Calculated properties

At the transition-state theory on PBEsol level, a single iridium adatom at the B-type step edge, with its triangular microfacet, on platinum (111) (remark: the same calculation in r2SCAN+rVV10 missed its lab check on barriers; functionals disagree on its spin) shows a rate per path of hopping on the terrace (25 °C) of 5.3e+07 s⁻¹, a rate per path of hopping on the terrace (100 °C) of 4.5e+08 s⁻¹, a rate per path of hopping on the terrace (250 °C) of 5.3e+09 s⁻¹ and a rate per path of hopping on the terrace (400 °C) of 2.1e+10 s⁻¹.
According to transition-state theory on PBEsol, a single niobium adatom at the B-type step edge, with its triangular microfacet, on rhodium (111) (remark: the same calculation in r2SCAN+rVV10 missed its lab check on barriers; the adatom is metastable, as it's lower once it enters or rearranges the surface) has a rate per path of hopping on the terrace (25 °C) of 780000 s⁻¹, a rate per path of hopping on the terrace (100 °C) of 1.6e+07 s⁻¹, a rate per path of hopping on the terrace (250 °C) of 5.2e+08 s⁻¹ and a rate per path of hopping on the terrace (400 °C) of 3.5e+09 s⁻¹.